ωB97X-D3(BJ) gives the reactant complex of the gas-phase ligand exchange Ru(EtCp)(dmpd) + Al(CH3)3 → Ru(dmpd)(CH3) + Al(EtCp)(CH3)2 (singlet; dmpd: 2,4-dimethylpentadienyl) a distance between the Ru and C atoms whose bond is broken in the reaction of 2.18 Å, a Ru-C Mayer bond order (bond broken by the reaction) of 2.40, a distance between the Al and C atoms whose bond is broken in the reaction of 1.99 Å, an Al-C Mayer bond order (bond broken by the reaction) of 1.06, a r(Ru–C) for the bond made in the reaction of 3.84 Å and a Mayer bond order of the Ru–C bond formed in the reaction of 0.00.